First-principles data

Within RPBE//r²SCAN+rVV10, the reaction 2 N (adatoms) → N2(g) (desorption of a group V dimer) at two adatoms in neighbouring hollows (bare N and bare N) on clean GaN(0001) with N adatoms, strained by +3.0% in its plane (not counting the cost of moving one adatom there from the 2×2 pattern, 1.11 nm² cell) (remark: not checked against measurements; the surface rearranged as it relaxed) is found to have an energy change of reaction, final state = separated products of -1.05 eV.
HMe-amd adsorbed on Al/Co-terminated CoAl(110) (HMe-amd: N,N'-dimethylacetamidine) was studied in rev-vdW-DF2 (remark: this method missed its lab check on binding energies), where its harmonic-oscillator adsorption free energy at 10 Pa, 200 °C equals -0.26 eV, its harmonic-oscillator adsorption free energy at 10 Pa, 300 °C equals 0.07 eV and its harmonic-oscillator adsorption free energy at 10 Pa, 400 °C equals 0.39 eV.
One triplet O2 molecule in organosilicate glass (SiCOH) with CH3/Si = 2/3 (Si27C18O45H54 model) (at one supercell's bottleneck, with a closest O–H contact of 2.54 Å and its centre 1.87 Å from the nearest atom of the empty host) was studied in PBE0-D3(BJ) on r²SCAN+rVV10 geometries (remark: not checked against measurements; the glass is a bond-switching model; the search can miss sites where the gas takes an electron or reacts; what the saddle joins is unconfirmed), where its overall permeation barrier along the optimal minimum-energy path (MEP) through the glass, referenced to the isolated gas species equals -0.04 eV and its migration barrier from the lowest-energy site to the highest saddle point on the most favorable path through the glass equals 0.08 eV.
an isolated pair of neutral F and Hg atoms (lowest electronic state found, relative to the separate atoms) was studied in scalar-relativistic CCSD(T) (remark: not checked against measurements), where its interaction potential at an internuclear distance of 0.25 Å equals 6960.8 eV, its interaction potential at an internuclear distance of 0.3 Å equals 4474.9 eV, its interaction potential at an internuclear distance of 0.35 Å equals 3007.1 eV, its interaction potential at an internuclear distance of 0.4 Å equals 2103.5 eV, its interaction potential at an internuclear distance of 0.45 Å equals 1512.5 eV and its interaction potential at an internuclear distance of 0.5 Å equals 1105.3 eV.